Relaxed structures from a DFT study of an ordered monolayer of the amine C18H39N (R-NH2 → RNH2*, R = octadecyl) on bare Ru(0001)

They can include metastable forms, forms that only their symmetry keeps from distorting, and reference structures, such as a clean host or a free molecule. Many lattices were held, and may come from another functional. Learned potentials proposed many of the starting structures, and made any amorphous part.

A slab (18 C, 39 H, 1 N and 12 Ru atoms), relaxed in rev-vdW-DF2 with the first 6 atoms held:
70
Lattice="-4.0455 -2.3357 0 0 -4.6713 0 0 0 48" pbc="T T F"
Ru -2.697 -3.114 1
Ru 0 -3.114 1
Ru -1.349 -0.779 1
Ru -1.349 -3.893 3.126
Ru -2.697 -1.557 3.126
Ru 0 -1.557 3.126
Ru -4.044 -5.453 5.264
Ru -1.35 -5.448 5.262
Ru -2.693 -3.114 5.264
Ru -1.335 -3.891 7.315
Ru -2.691 -1.57 7.315
Ru -0.005 -1.553 7.41
N -3.82 -4.024 9.627
H -3.704 -5.046 9.704
H -2.881 -3.606 9.713
H -0.797 -4.762 10.512
H -1.677 -1.627 10.494
C -0.679 -1.18 10.671
C -0.156 -1.498 12.072
H -3.187 -3.399 12.18
H -0.021 -2.595 12.161
H -2.05 -1.44 13.136
H -1.164 -4.58 13.153
C -1.034 -1.006 13.224
H -0.301 -2.463 14.646
C -0.438 -1.364 14.587
H -3.464 -3.27 14.658
H -1.403 -4.469 15.734
H -2.281 -1.333 15.729
C -1.264 -0.896 15.786
C -0.624 -1.266 17.125
H -3.65 -3.169 17.174
H -0.484 -2.365 17.171
H -2.442 -5.917 18.304
C -1.424 -5.48 18.344
H -1.566 -4.381 18.302
H -3.786 -3.087 19.702
H -0.617 -2.284 19.706
C -0.759 -1.185 19.669
H -2.557 -5.845 20.879
C -1.538 -5.408 20.905
H -1.682 -4.309 20.875
H -3.879 -3.024 22.237
H -0.706 -2.224 22.238
C -0.852 -1.126 22.215
H -2.633 -5.8 23.449
H -1.759 -4.263 23.448
C -1.614 -5.362 23.466
H -3.939 -2.989 24.779
H -0.768 -2.189 24.78
C -0.913 -1.09 24.765
H -2.683 -5.769 26.013
C -1.664 -5.332 26.025
H -1.809 -4.233 26.012
H -3.981 -2.961 27.328
H -0.808 -2.162 27.329
C -0.954 -1.063 27.318
H -2.72 -5.745 28.571
C -1.701 -5.309 28.582
H -1.845 -4.21 28.57
H -4.019 -2.936 29.886
H -0.839 -2.14 29.881
C -0.99 -1.042 29.873
H -2.754 -5.741 31.12
C -1.741 -5.296 31.138
H -1.895 -4.2 31.124
C -1.022 -1.029 32.424
H -0.877 -2.122 32.472
H -0.024 -0.562 32.486
H -1.589 -5.398 33.318

A slab (18 C, 39 H, 1 N and 12 Ru atoms), relaxed in rev-vdW-DF2 with the first 6 atoms held:
70
Lattice="-4.0455 -2.3357 0 0 -4.6713 0 0 0 48" pbc="T T F"
Ru -2.697 -3.114 1
Ru 0 -3.114 1
Ru -1.349 -0.779 1
Ru -1.349 -3.893 3.126
Ru -2.697 -1.557 3.126
Ru 0 -1.557 3.126
Ru -4.044 -5.449 5.266
Ru -2.693 -3.117 5.264
Ru -1.341 -0.778 5.26
Ru -1.358 -3.893 7.314
Ru -0.001 -1.561 7.314
Ru -2.687 -1.554 7.407
N -2.911 -6.297 9.62
H -3.854 -5.881 9.683
H -3.016 -2.639 9.773
H -1.868 -4.634 10.333
H -1.017 -1.503 10.505
C -2.009 -5.695 10.616
C -2.559 -5.836 12.033
H -3.563 -5.366 12.067
H -2.726 -2.239 12.248
H -1.519 -4.159 12.939
C -1.692 -5.235 13.139
H -0.692 -1.039 13.135
C -2.341 -5.405 14.513
H -3.341 -4.929 14.497
H -2.528 -1.811 14.691
H -1.349 -3.759 15.513
C -1.539 -4.837 15.681
H -0.541 -0.647 15.716
C -2.244 -5.03 17.023
H -3.25 -4.567 16.976
H -2.422 -1.44 17.188
H -1.309 -3.375 18.061
C -1.483 -4.458 18.217
H -0.477 -4.92 18.267
C -2.206 -4.673 19.546
H -3.208 -4.2 19.498
H -2.394 -5.755 19.689
H -1.285 -3.04 20.632
H -0.442 -4.585 20.797
C -1.451 -4.129 20.758
H -3.185 -3.931 22.038
C -2.175 -4.387 22.079
H -2.343 -5.476 22.195
H -1.263 -2.768 23.194
H -0.422 -4.315 23.347
C -1.431 -3.858 23.305
C -2.164 -4.129 24.619
H -3.171 -3.667 24.578
H -2.338 -5.219 24.725
H -1.257 -2.519 25.748
C -1.419 -3.611 25.85
H -0.407 -4.063 25.884
H -3.157 -3.447 27.131
C -2.144 -3.897 27.165
H -2.305 -4.989 27.267
H -1.239 -2.285 28.294
H -0.389 -3.829 28.433
C -1.401 -3.377 28.397
C -2.131 -3.662 29.71
H -3.146 -3.218 29.67
H -2.287 -4.755 29.814
H -1.246 -2.046 30.841
C -1.398 -3.137 30.946
H -0.384 -3.578 30.981
H -3.145 -2.989 32.247
C -2.136 -3.436 32.251
H -2.258 -4.522 32.399
H -1.598 -3.037 33.126

A slab (18 C, 39 H, 1 N and 12 Ru atoms), relaxed in rev-vdW-DF2 with the first 6 atoms held:
70
Lattice="-4.0455 -2.3357 0 0 -4.6713 0 0 0 48" pbc="T T F"
Ru -2.697 -3.114 1
Ru 0 -3.114 1
Ru -1.349 -0.779 1
Ru -1.349 -3.893 3.126
Ru -2.697 -1.557 3.126
Ru 0 -1.557 3.126
Ru -4.043 -5.455 5.261
Ru -2.692 -3.116 5.266
Ru -1.348 -0.778 5.266
Ru -2.688 -6.22 7.314
Ru -1.349 -3.881 7.315
Ru -4.044 -3.901 7.414
N -4.028 -3.626 9.631
H -3.213 -2.995 9.687
H -0.824 -0.706 9.742
H -3.131 -5.357 10.392
H -0.84 -2.935 10.605
C -3.957 -4.671 10.666
C -3.753 -4.089 12.065
H -2.839 -3.46 12.054
H -0.543 -1.065 12.299
H -2.81 -5.845 12.909
C -3.631 -5.145 13.163
H -0.508 -3.423 13.19
C -3.378 -4.546 14.547
H -2.458 -3.929 14.515
H -0.153 -1.509 14.798
H -2.418 -1.608 15.426
C -3.246 -5.582 15.664
H -0.117 -3.868 15.7
C -3.006 -4.947 17.034
H -2.089 -4.326 16.994
H -3.833 -4.244 17.258
H -2.054 -1.983 17.976
H -3.8 -6.565 18.236
C -2.881 -5.947 18.185
C -2.649 -5.268 19.535
H -1.744 -4.632 19.474
H -3.488 -4.574 19.741
H -1.669 -2.268 20.506
C -2.505 -1.569 20.707
H -3.415 -2.198 20.773
C -2.277 -5.54 22.045
H -1.363 -4.915 21.984
H -3.11 -4.833 22.236
H -1.297 -2.514 23.057
C -2.151 -1.829 23.228
H -3.051 -2.476 23.272
H -1.066 -5.152 24.528
C -1.972 -5.789 24.569
H -2.82 -5.093 24.731
H -1.018 -2.765 25.605
H -2.771 -2.704 25.809
C -1.865 -2.068 25.762
H -0.778 -0.707 27.047
C -1.684 -1.343 27.096
H -2.531 -5.316 27.252
H -0.716 -2.967 28.153
H -2.472 -2.931 28.342
C -1.575 -2.282 28.298
C -1.416 -1.547 29.629
H -0.514 -0.906 29.588
H -2.269 -5.525 29.769
H -0.457 -3.161 30.7
C -1.317 -2.479 30.837
H -2.212 -3.129 30.87
C -1.177 -1.73 32.162
H -0.28 -1.089 32.164
H -2.048 -5.749 32.344
H -1.095 -2.422 33.014

A slab (36 C, 78 H, 2 N and 28 Ru atoms), relaxed in rev-vdW-DF2 with the first 14 atoms held:
144
Lattice="-9.4395 2.3357 0 0 -4.6713 0 0 0 48" pbc="T T F"
Ru -5.394 -3.114 1
Ru -2.697 -3.114 1
Ru 0 -3.114 1
Ru -6.742 -0.779 1
Ru -4.045 -0.779 1
Ru -1.349 -0.779 1
Ru -8.091 1.557 1
Ru -1.349 -3.893 3.126
Ru -8.091 -1.557 3.126
Ru -5.394 -1.557 3.126
Ru -2.697 -1.557 3.126
Ru 0 -1.557 3.126
Ru -6.742 0.779 3.126
Ru -4.045 0.779 3.126
Ru -5.394 -3.126 5.262
Ru -2.694 -3.118 5.254
Ru -9.433 -0.784 5.262
Ru -6.743 -0.781 5.277
Ru -4.048 -0.783 5.276
Ru -1.346 -0.782 5.266
Ru -8.082 1.557 5.267
Ru -1.38 -3.885 7.317
Ru -8.067 -1.554 7.323
Ru -2.694 -1.563 7.317
Ru -6.748 0.77 7.33
Ru -4.02 0.774 7.326
Ru -5.387 -1.593 7.422
Ru -0.002 -1.542 7.403
N -0.155 -1.438 9.616
H -4.389 -0.804 9.61
N -5.168 -1.477 9.668
H -1.142 -4.285 9.803
H -0.997 -2.005 9.785
H -8.81 -1.878 9.951
H -6.003 -0.956 9.96
H -8.773 0.382 9.958
H -4.286 -3.338 10.073
C -0.264 -0.118 10.265
H -6.695 1.016 10.546
C -4.842 -2.558 10.631
C -6.081 -3.13 11.309
H -4.158 -2.166 11.409
H -6.706 -2.291 11.679
H -1.754 -1.853 11.798
C -0.395 -0.16 11.785
H -2.549 -0.289 12.03
H -5.172 -0.259 12.126
H -0.38 -3.791 12.165
H -8.941 1.684 12.21
C -1.645 -0.871 12.301
C -5.742 0.617 12.488
H -7.674 -0.372 12.588
H -5.061 1.149 13.18
C -6.972 0.148 13.272
H -7.517 1.037 13.643
H -2.82 -2.88 13.752
C -1.591 -1.108 13.81
H -0.641 -1.626 14.05
H -6.151 -1.679 14.113
H -3.705 -1.409 14.184
C -2.749 -1.945 14.344
H -1.551 -0.139 14.344
C -6.663 -0.762 14.465
H -8.634 -1.657 14.59
H -5.945 -0.254 15.137
C -7.914 -1.149 15.262
H -8.423 -0.228 15.606
H -3.775 0.563 15.728
C -2.599 -2.299 15.822
H -1.628 -2.811 15.975
H -7.12 1.703 16.136
H -4.695 -2.676 16.207
C -3.723 -3.189 16.345
H -2.551 -1.371 16.425
C -7.631 -2.045 16.472
H -0.161 -0.607 16.587
H -6.918 -1.533 17.148
C -8.889 -2.424 17.26
H -9.405 -1.501 17.593
H -4.726 -0.719 17.713
C -3.553 -3.576 17.813
H -2.579 0.584 17.947
H -8.09 0.439 18.145
H -5.645 0.71 18.201
C -4.673 0.198 18.333
H -3.501 -2.659 18.432
C -8.608 1.36 18.477
H -1.133 -1.88 18.589
H -7.898 1.878 19.152
C -0.425 -1.359 19.263
H -0.945 -0.438 19.594
H -5.676 -2.006 19.699
C -4.501 -0.194 19.8
H -3.528 -0.708 19.932
H -9.059 -0.829 20.147
H -6.593 -0.575 20.188
C -5.622 -1.09 20.321
H -4.446 0.721 20.421
C -0.14 -2.244 20.479
H -2.104 -3.15 20.591
H -8.871 0.612 21.154
C -1.396 -2.629 21.264
H -1.915 -1.71 21.6
H -6.627 1.377 21.676
C -5.451 -1.484 21.787
H -4.478 -1.997 21.919
H -0.592 -4.438 22.144
H -7.544 -1.866 22.171
C -6.573 -2.382 22.302
H -5.398 -0.57 22.41
C -1.106 -3.515 22.479
H -3.072 0.254 22.608
H -0.392 -2.997 23.148
C -2.357 -3.896 23.274
H -2.872 -2.974 23.609
H -7.583 0.075 23.644
C -6.409 -2.786 23.767
H -5.439 -3.305 23.9
H -8.506 1.505 24.117
H -1.548 -1.029 24.151
C -7.538 0.989 24.27
H -6.355 -1.877 24.396
C -2.057 -0.105 24.488
H -4.013 -1.023 24.656
H -1.335 -4.256 25.146
C -3.296 -0.479 25.302
H -8.59 -1.21 25.604
H -3.817 0.444 25.624
C -7.407 0.59 25.739
H -6.447 0.061 25.896
H -0.075 -2.101 26.029
H -2.464 -2.256 26.211
C -8.56 -0.291 26.22
H -7.358 1.501 26.365
C -2.978 -1.33 26.533
H -4.947 -2.249 26.742
H -2.253 -0.788 27.171
C -4.218 -1.688 27.352
H -4.723 -0.781 27.723
C -8.469 -0.662 27.699
H -7.537 -1.208 27.917
H -9.312 -1.302 28.009
H -3.964 -2.31 28.224
H -8.481 0.239 28.334

A slab (36 C, 78 H, 2 N and 28 Ru atoms), relaxed in rev-vdW-DF2 with the first 14 atoms held:
144
Lattice="-9.4395 2.3357 0 0 -4.6713 0 0 0 48" pbc="T T F"
Ru -5.394 -3.114 1
Ru -2.697 -3.114 1
Ru 0 -3.114 1
Ru -6.742 -0.779 1
Ru -4.045 -0.779 1
Ru -1.349 -0.779 1
Ru -8.091 1.557 1
Ru -1.349 -3.893 3.126
Ru -8.091 -1.557 3.126
Ru -5.394 -1.557 3.126
Ru -2.697 -1.557 3.126
Ru 0 -1.557 3.126
Ru -6.742 0.779 3.126
Ru -4.045 0.779 3.126
Ru -8.088 1.551 5.249
Ru -5.387 -3.117 5.266
Ru -2.697 -3.115 5.275
Ru 0 -3.114 5.265
Ru -6.733 -0.779 5.267
Ru -4.04 -0.779 5.274
Ru -1.35 -0.788 5.262
Ru -8.091 -1.565 7.303
Ru -2.701 -1.559 7.327
Ru -9.419 0.781 7.32
Ru -6.765 0.768 7.317
Ru -4.045 0.77 7.333
Ru -1.329 -3.908 7.407
Ru -5.393 -1.565 7.425
N -1.291 -3.783 9.64
H -6.734 -2.128 9.557
H -1.918 -2.971 9.723
N -5.803 -1.694 9.651
H -8.785 -0.675 9.744
H -4.464 -3.26 9.96
H -5.949 -0.731 9.98
H -1.804 0.062 9.967
C -0.043 -3.563 10.408
C -4.951 -2.477 10.575
H -9.026 -2.215 10.603
H -3.636 -0.786 10.563
H -5.576 -2.986 11.338
C -3.913 -1.598 11.265
H -2.992 -2.183 11.427
H -0.782 -1.823 11.418
C -0.256 -2.762 11.688
H -7.731 0.478 11.698
H -0.925 -3.303 12.384
C -8.398 -0.056 12.406
H -5.284 -0.448 12.518
C -4.348 -1.03 12.619
H -3.121 0.745 12.632
H -7.855 -0.973 12.709
H -2.292 -0.71 13.188
C -3.255 -0.164 13.246
H -4.583 -1.873 13.299
H -9.202 1.734 13.307
C -8.661 0.823 13.631
H -6.714 -2.907 13.724
H -9.352 0.293 14.316
C -7.409 1.231 14.403
H -2.285 -2.645 14.658
C -3.501 0.238 14.7
H -6.87 0.324 14.74
H -4.461 0.78 14.785
H -1.408 -4.104 15.136
C -2.371 -3.569 15.263
H -8.261 -1.648 15.265
H -3.608 -0.674 15.319
C -7.723 -2.553 15.609
H -5.777 -1.612 15.732
H -8.426 1.587 16.28
C -6.486 -2.134 16.404
C -2.546 -3.194 16.734
H -1.344 -1.397 16.656
H -5.955 -3.04 16.758
H -3.51 -2.667 16.87
H -0.446 -2.846 17.129
H -7.333 -0.33 17.248
C -1.411 -2.319 17.268
H -2.615 0.555 17.344
C -6.805 -1.238 17.601
H -4.853 -0.308 17.725
H -7.515 -1.759 18.272
C -5.566 -0.826 18.397
H -0.377 -0.138 18.649
C -1.573 -1.938 18.739
H -5.042 -1.735 18.751
H -2.539 -1.414 18.879
H -8.913 0.754 19.127
H -6.402 0.983 19.245
C -0.44 -1.057 19.265
H -1.636 -2.858 19.352
C -5.876 0.072 19.595
H -3.921 -3.677 19.707
H -6.585 -0.446 20.27
C -4.631 0.478 20.384
H -8.858 -1.199 20.639
C -0.604 -0.67 20.734
H -4.106 -0.434 20.732
H -1.574 -0.153 20.872
H -7.948 -2.635 21.126
H -5.459 -2.385 21.239
C -8.917 -2.116 21.259
H -0.662 -1.588 21.352
C -4.93 -3.296 21.584
H -2.977 -2.368 21.681
H -5.633 0.857 22.265
C -3.678 -2.89 22.361
H -7.896 0.079 22.646
H -3.148 -3.801 22.702
C -9.088 -1.726 22.727
H -0.619 -3.542 22.858
H -6.995 -1.362 23.134
H -4.507 -1.089 23.232
C -7.963 -0.84 23.261
H -9.152 2.028 23.344
C -3.97 -1.998 23.568
H -2.022 -1.063 23.643
H -4.664 -2.522 24.253
C -2.711 -1.59 24.332
H -2.173 -2.501 24.658
C -8.145 -0.455 24.73
H -6.918 1.328 24.669
H -9.108 0.078 24.851
H -6.052 -0.128 25.173
H -3.534 0.201 25.228
H -8.229 -1.374 25.34
C -7.014 0.411 25.283
C -2.984 -0.706 25.548
H -1.052 0.253 25.583
H -3.659 -1.237 26.247
C -1.71 -0.293 26.284
H -1.153 -1.202 26.579
H -5.906 -2.119 26.714
C -7.21 0.804 26.748
H -8.154 1.371 26.848
H -2.526 -3.189 27.258
C -6.049 -3.042 27.302
H -5.105 1.061 27.259
H -7.34 -0.111 27.356
C -1.972 -4.106 27.52
H -1.033 -3.801 28.009
H -6.217 -2.749 28.35
H -2.574 0.017 28.264

A slab (36 C, 78 H, 2 N and 28 Ru atoms), relaxed in rev-vdW-DF2 with the first 14 atoms held:
144
Lattice="-9.4395 2.3357 0 0 -4.6713 0 0 0 48" pbc="T T F"
Ru -5.394 -3.114 1
Ru -2.697 -3.114 1
Ru 0 -3.114 1
Ru -6.742 -0.779 1
Ru -4.045 -0.779 1
Ru -1.349 -0.779 1
Ru -8.091 1.557 1
Ru -1.349 -3.893 3.126
Ru -8.091 -1.557 3.126
Ru -5.394 -1.557 3.126
Ru -2.697 -1.557 3.126
Ru 0 -1.557 3.126
Ru -6.742 0.779 3.126
Ru -4.045 0.779 3.126
Ru -2.696 -3.119 5.249
Ru -5.397 -3.119 5.264
Ru -9.433 -0.786 5.264
Ru -6.746 -0.778 5.276
Ru -4.049 -0.779 5.265
Ru -1.344 -0.78 5.264
Ru -8.087 1.557 5.275
Ru -1.366 -3.89 7.319
Ru -8.082 -1.561 7.329
Ru -2.694 -1.57 7.303
Ru -6.738 0.772 7.333
Ru -4.022 0.766 7.316
Ru -5.393 -1.567 7.42
Ru -0.011 -1.562 7.417
H -4.094 -2.165 9.547
N -5.005 -1.689 9.647
N -0.09 -1.516 9.664
H -1.3 0.175 9.811
H -0.036 -2.502 9.945
H -8.631 1.265 9.885
H -2.136 -1.354 9.997
H -4.816 -0.728 9.961
H -6.352 1.438 9.994
C -1.219 -0.817 10.304
H -7.134 -0.684 10.507
C -5.879 -2.425 10.587
C -6.923 -1.506 11.218
H -7.878 -2.051 11.325
H -5.271 -2.903 11.384
H -2.406 -3.543 11.664
C -1.17 -0.64 11.82
H -3.295 -0.323 12.134
H -0.226 -0.145 12.112
H -1.176 -1.618 12.337
C -2.344 0.222 12.3
H -5.582 -0.405 12.538
C -6.534 -0.968 12.598
H -7.728 0.833 12.589
H -8.598 -0.609 13.107
C -7.625 -0.084 13.198
H -6.337 -1.823 13.275
H -3.404 -2.219 13.574
C -2.236 -4.032 13.766
H -1.266 -3.52 13.925
H -4.337 1.045 14.089
C -3.366 -3.112 14.228
H -2.203 -0.26 14.41
H -8.6 2.106 14.59
C -7.414 0.299 14.662
H -6.447 0.825 14.777
H -0.07 -1.671 15.044
C -8.541 1.182 15.198
H -7.334 -0.618 15.278
H -4.38 -0.847 15.516
C -3.227 -2.673 15.686
H -2.251 -2.167 15.824
H -5.323 -2.251 16.017
C -4.346 -1.747 16.16
H -3.189 -3.568 16.338
H -0.139 -3.637 16.538
C -8.403 1.558 16.672
H -7.435 -2.601 16.835
H -1.068 -0.394 16.997
C -0.1 -4.552 17.163
H -8.363 0.639 17.289
H -5.36 0.502 17.468
C -4.206 -1.325 17.623
H -3.231 -0.821 17.768
H -6.303 -0.908 17.951
C -5.328 -0.405 18.103
H -4.171 -2.227 18.264
H -1.148 -2.337 18.474
C -9.424 -1.82 18.634
H -8.454 -1.313 18.803
H -2.089 -3.757 18.935
C -1.119 -3.247 19.105
H -9.395 1.94 19.262
H -6.354 -2.843 19.416
C -5.197 0.004 19.571
H -4.223 0.509 19.726
H -7.297 0.414 19.887
C -6.324 0.919 20.048
H -5.164 -0.903 20.205
H -2.171 -1.024 20.42
C -1.01 -2.846 20.575
H -0.039 -2.339 20.745
H -3.114 -2.444 20.878
C -2.144 -1.936 21.047
H -0.982 -3.756 21.205
H -7.358 -1.522 21.35
C -6.205 1.325 21.517
H -5.233 -2.841 21.682
H -8.307 1.737 21.811
C -7.336 -2.43 21.983
H -6.179 0.418 22.151
H -3.19 0.28 22.385
C -2.027 -1.544 22.519
H -1.054 -1.04 22.686
H -4.127 -1.141 22.849
C -3.155 -0.635 23.008
H -1.997 -2.459 23.141
H -8.382 -0.197 23.271
C -7.235 -2.023 23.454
H -6.266 -1.517 23.631
H -9.342 -1.613 23.698
C -8.376 -1.109 23.899
H -7.217 1.741 24.088
H -4.2 -3.105 24.359
C -3.019 -0.247 24.481
H -2.046 0.259 24.636
H -5.115 0.14 24.85
C -4.144 0.655 24.986
H -2.979 -1.163 25.1
H -0.018 -1.22 25.179
C -8.319 -0.711 25.374
H -0.991 -2.645 25.532
H -7.359 -0.2 25.584
C -0.04 -2.143 25.789
H -8.318 -1.621 26.004
H -5.267 -1.846 26.349
C -3.99 -3.613 26.454
H -3.037 -3.066 26.584
H -6.102 1.361 26.907
C -5.15 -2.756 26.96
H -3.901 0.147 27.075
C -0.041 -1.786 27.274
H -0.887 -1.128 27.532
H -8.553 1.072 27.562
H -0.118 -2.691 27.899
H -5.004 -2.444 28.005

A slab (18 C, 39 H, 1 N and 16 Ru atoms), relaxed in rev-vdW-DF2 with the first 8 atoms held:
74
Lattice="-5.394 0 0 0 -4.6713 0 0 0 48" pbc="T T F"
Ru -2.697 -3.114 1
Ru 0 -3.114 1
Ru -4.045 -0.779 1
Ru -1.349 -0.779 1
Ru -4.045 -3.893 3.126
Ru -1.349 -3.893 3.126
Ru -2.697 -1.557 3.126
Ru 0 -1.557 3.126
Ru -2.696 -3.119 5.27
Ru -0.002 -3.119 5.266
Ru -4.045 -0.784 5.251
Ru -1.35 -0.789 5.251
Ru -4.053 -3.898 7.322
Ru -5.368 -1.557 7.321
Ru -2.726 -1.552 7.319
Ru -1.349 -3.915 7.399
N -1.496 -3.66 9.619
H -2.388 -3.142 9.61
H -0.751 -2.98 9.819
H -5.05 -1.035 10.171
H -2.141 -0.876 10.254
C -1.524 -0.048 10.652
C -0.13 -0.522 11.035
H -4.883 -4.311 11.234
H -2.037 -4.335 11.557
H -3.669 -2.434 11.917
H -0.794 -2.301 12.093
C -0.155 -1.416 12.277
C -4.164 -1.873 12.736
H -3.529 -0.984 12.918
H -0.645 -0.869 13.108
H -2.288 -3.695 13.72
H -4.817 -3.637 13.812
C -4.208 -2.732 14.001
C -2.829 -3.145 14.516
H -2.223 -2.24 14.716
H -4.741 -2.175 14.798
H -0.974 -0.318 15.477
H -3.496 -0.24 15.578
C -2.881 -4.011 15.776
C -1.502 -4.438 16.28
H -0.887 -3.538 16.479
H -3.411 -3.459 16.578
H -5.043 -1.619 17.231
H -2.172 -1.533 17.339
C -1.553 -0.635 17.537
C -0.175 -1.068 18.036
H -4.951 -0.171 18.236
H -2.078 -0.083 18.342
H -3.718 -2.925 18.984
H -0.847 -2.835 19.092
C -0.227 -1.939 19.292
C -4.242 -2.373 19.79
H -3.624 -1.477 19.99
H -0.751 -1.387 20.097
H -2.398 -4.241 20.745
H -4.919 -4.139 20.847
C -4.297 -3.244 21.046
C -2.92 -3.681 21.547
H -2.298 -2.786 21.742
H -4.82 -2.69 21.851
H -1.086 -0.88 22.526
H -3.603 -0.767 22.613
C -2.981 -4.543 22.808
C -1.608 -0.307 23.319
H -0.983 -4.083 23.502
H -3.506 -3.983 23.607
H -5.139 -2.146 24.33
H -2.29 -2.048 24.406
C -1.67 -1.151 24.593
C -0.29 -1.571 25.098
H -5.068 -0.692 25.348
H -2.195 -0.579 25.38
H -0.361 -2.201 25.999

A slab (18 C, 39 H, 1 N and 16 Ru atoms), relaxed in rev-vdW-DF2 with the first 8 atoms held:
74
Lattice="2.697 4.6713 0 -2.697 4.6713 0 0 0 48" pbc="T T F"
Ru 0 1.557 1
Ru -1.348 3.893 1
Ru 1.348 3.893 1
Ru 0 6.228 1
Ru 0 3.114 3.126
Ru -1.349 5.45 3.126
Ru 1.348 5.45 3.126
Ru 0 7.786 3.126
Ru -0.002 6.23 5.242
Ru 0.001 1.555 5.275
Ru -1.349 3.895 5.277
Ru 1.352 3.893 5.271
Ru -1.346 5.449 7.322
Ru 1.343 5.45 7.316
Ru -0.003 7.778 7.32
Ru 0.008 3.119 7.398
N -0.089 3.002 9.629
H -1.099 2.855 9.735
H 0.364 2.101 9.831
H 0.456 5.011 9.92
H -0.275 8.101 10.254
C 0.407 4.082 10.522
C 1.775 3.743 11.101
H -0.321 4.249 11.34
H 2.227 4.668 11.508
H -1.4 6.409 11.799
H 1.082 6.641 11.994
C -0.958 7.346 12.195
C 0.416 7.031 12.788
H 1.062 3.009 13.005
H -1.812 3.299 13.144
H -0.12 5.095 13.597
H -0.308 0.63 13.766
C 0.357 6.033 13.945
C 1.724 5.709 14.551
H -0.308 6.431 14.736
H -0.493 1.976 14.894
H 1.158 3.792 15.38
H -1.723 3.966 15.525
C 1.651 4.725 15.718
C -2.376 4.386 16.315
H 0.997 5.14 16.509
H -1.881 5.319 16.651
H -0.252 7.145 17.153
H -0.433 2.642 17.293
C 0.246 8.078 17.487
C -1.085 3.063 18.083
H -0.405 8.498 18.277
H -0.587 3.995 18.417
H 1.034 5.824 18.921
H -1.842 5.989 19.066
C -1.163 2.085 19.255
C 0.201 1.74 19.854
H 0.882 7.179 20.044
H 0.699 2.671 20.191
H 2.315 4.502 20.69
H -0.563 4.662 20.847
C 0.117 0.762 21.026
C -1.22 5.086 21.632
H -0.538 1.185 21.812
H -0.722 6.017 21.97
H -1.809 3.178 22.463
H 0.705 3.333 22.64
C -1.311 4.108 22.803
C 0.044 3.761 23.418
H -1.971 4.532 23.584
H 0.542 4.692 23.756
H -0.549 1.86 24.255
H -0.712 6.691 24.453
C -0.053 2.789 24.595
C 1.307 2.454 25.206
H -0.715 3.22 25.369
H 1.794 3.36 25.604
H -1.481 6.403 26.033

A slab (18 C, 39 H, 1 N and 16 Ru atoms), relaxed in rev-vdW-DF2 with the first 8 atoms held:
74
Lattice="-5.394 0 0 0 -4.6713 0 0 0 48" pbc="T T F"
Ru -2.697 -3.114 1
Ru 0 -3.114 1
Ru -4.045 -0.779 1
Ru -1.349 -0.779 1
Ru -4.045 -3.893 3.126
Ru -1.349 -3.893 3.126
Ru -2.697 -1.557 3.126
Ru 0 -1.557 3.126
Ru -2.698 -3.123 5.255
Ru -0.002 -3.123 5.252
Ru -4.043 -0.78 5.263
Ru -1.352 -0.78 5.263
Ru -4.076 -3.905 7.323
Ru -1.32 -3.909 7.32
Ru -5.389 -1.569 7.315
Ru -2.698 -1.558 7.394
H -1.664 -2.335 9.601
N -2.554 -1.812 9.609
H -3.302 -2.489 9.809
H -1.901 -4.596 10.243
H -4.386 -4.432 10.162
C -2.519 -0.752 10.64
C -3.911 -0.272 11.026
H -4.553 -1.152 11.232
H -2.006 -1.14 11.544
H -0.368 -3.027 11.917
H -3.241 -3.159 12.069
C -3.878 -4.044 12.263
C -5.258 -3.584 12.733
H -0.498 -4.471 12.927
H -3.381 -4.585 13.093
H -1.723 -1.746 13.729
H -4.589 -1.817 13.792
C -5.199 -2.719 13.992
C -1.177 -2.3 14.519
H -1.785 -3.203 14.725
H -4.659 -3.274 14.786
H -3.013 -0.45 15.509
H -0.49 -0.538 15.575
C -1.105 -1.438 15.779
C -2.476 -1.009 16.302
H -3.091 -1.908 16.502
H -0.566 -1.994 16.572
H -4.309 -3.828 17.286
H -1.787 -3.924 17.365
C -2.405 -0.15 17.563
C -3.778 -4.391 18.08
H -4.396 -0.617 18.276
H -1.873 -0.71 18.358
H -0.221 -2.542 19.072
H -3.092 -2.637 19.151
C -3.71 -3.536 19.345
C -5.082 -3.107 19.864
H -3.177 -4.098 20.138
H -0.306 -4.006 20.057
H -4.393 -1.358 20.939
H -1.52 -1.255 20.868
C -5.012 -2.257 21.131
C -0.989 -1.827 21.655
H -1.609 -2.726 21.842
H -4.479 -2.823 21.921
H -2.808 -4.638 22.68
H -0.29 -0.09 22.742
C -0.913 -0.987 22.929
C -2.28 -0.555 23.458
H -2.907 -1.451 23.632
H -0.382 -1.561 23.713
H -4.119 -3.384 24.514
H -1.576 -3.511 24.57
C -2.203 -4.405 24.746
C -3.576 -3.98 25.267
H -1.679 -0.324 25.52
H -4.201 -0.187 25.501
H -3.494 -3.371 26.181
